First-principles data

| Crystal | Space group | Case | Method | Remark | Result |
|---|---|---|---|---|---|
| Sc5Si3 | P6_3/mcm | - | OFR2 | - | density of electronic states g(E) within roughly 0.4 eV on either side of the Fermi level 0.642 states/eV per atom |
| Zr3Ni4Si2 | P-62m | (10-10)-oriented surface, film 5.4 angstroms in thickness | PET-OMat-S (machine-learned potential) | - | surface energy per unit area 2.07 J/m2 |
| Ca3Ti5SbO12 | Cm | pair arrangement: intermediate | DFT (r2SCAN) | - | a-axis lattice constant 9.962 Å; b 9.478 Å; c-axis length 10.19 Å; minimum distance between the two antimony atoms 3.887 Å |
| Y2NO | R-3m | (11-20)-oriented surface, film 10.2 angstroms in thickness | r2SCAN+D3(BJ) | doubtful: it includes the strain energy of another functional's geometry | surface energy per unit area 2.21 J/m2 |
| CaRh2Al2 | P4/nmm | neutral Vac_Al defect (5-fold site), 30 atoms/cell | DFT-PBEsol | - | density of electronic states g(E) within roughly 0.4 eV on either side of the Fermi level 0.419 states/eV per atom |
| trigonal Ge2Bi2Te5 | - | As_Te defect (next to 3 Bi and 3 Ge), substitution level 1/20 | r2SCAN+rVV10 | - | computed largest energy gap near the Fermi level 0.725 eV; computed HOMO-LUMO gap 0.000 eV |
| SrPtTeO6 | P312 | - | MACE-MPA-0 (machine-learned potential) | - | heat of formation -1.61 eV atom⁻¹ |
| Ta3Al2C | P4_132 | - | GAM | - | computed HOMO-LUMO gap 0.000 eV |
| Sc2InSe | R-3m | (11-20)-oriented surface, film 7.3 angstroms in thickness | DFT (LDA) | - | density of electronic states g(E) within roughly 0.2 eV on either side of the Fermi level 0.915 states/eV per atom |
| In2GeSiO7 | Cm | Sc substituting for In, 1 in 6 | hybrid DFT (HSE06) | doubtful: it includes the strain energy of another functional's geometry | substitutional energy -5.35 eV |
| CoNiCu3Al5 | P4mm | neutral Vac_Cu defect (site 1 of 3), vs. pure elements, 40 atoms/cell | rMS-RPBEl | doubtful: it includes the strain energy of another functional's geometry | formation enthalpy 0.48 eV |
| Hf4Zr3Ti3Rh2 | R-3m | - | DFT (r2SCAN) | - | volume 19.5 Å³ per atom |
| RbCaCO3F | P-6m2 | (11-20)-oriented surface, film 5.1 angstroms in thickness | DFT-PBEsol | - | computed bandgap 4.04 eV |
| Ba2Pt3CuGe4 | P-4m2 | neutral Ge_Pt defect (5-fold site), vs. pure elements, 30 atoms/cell | OFR2 | doubtful: it includes the strain energy of another functional's geometry | formation enthalpy 0.82 eV |
| Zn6SeTe5 | Pmm2 | Cd_Zn defect (site 1 of 4), substitution level 1/12 | hybrid DFT (HSE06) | - | substitutional energy 0.14 eV |
| Ga2Al2PAs3 | Pmm2 | - | hybrid DFT (HSE06) | - | computed bandgap 1.98 eV |
| PdAuAg6 | P-6m2 | Zn_Au defect, substitution level 1/6 | DFT (r2SCAN) | - | a-axis lattice constant 5.751 Å; c-axis length 4.720 Å; average distance from the dopant site to its 12 nearest neighbors 2.851 Å; ΔV/V (per-atom volumes) -0.454 % |
| Ba2AgZn3Sb4 | P-4m2 | - | optB88-vdW | doubtful | density of electronic states g(E) within roughly 0.4 eV on either side of the Fermi level 0.279 states/eV per atom |
| In3GaTeSe2S | P2/m | - | GW (G₀W₀@r2SCAN) | - | computed bandgap 1.38 eV |
| Ba4S3O | P-43m | - | BEEF-vdW | - | volume 38.9 Å³ per atom |
| La8P4SeS2 | C2/m | - | r2SCAN+D4 | - | density of electronic states g(E) within roughly 0.4 eV on either side of the Fermi level 0.547 states/eV per atom; alloy formation enthalpy from the C2/m parent compounds La8P4S3 and La8P4Se3 -0.709 meV atom⁻¹ |
| AuCuNi3Sn2 | P1 | neutral Vac_Cu defect, 35 atoms/cell | hybrid DFT (HSE06) | - | density of electronic states g(E) within roughly 0.4 eV on either side of the Fermi level 0.432 states/eV per atom |
| AgHg2InS4 | I-42m | Zn_Hg defect, substitution level 1/8 | optPBE-vdW | - | computed HOMO-LUMO gap 0.043 eV |
| U2AsN2 | P-3m1 | (11-20)-oriented surface, film 3.8 angstroms in thickness | DFT (r2SCAN) | - | density of electronic states g(E) within roughly 0.2 eV on either side of the Fermi level 0.932 states/eV per atom; spin polarisation near the Fermi level 100 %; max. atomic spin moment ms 1.266 Bohr magnetons |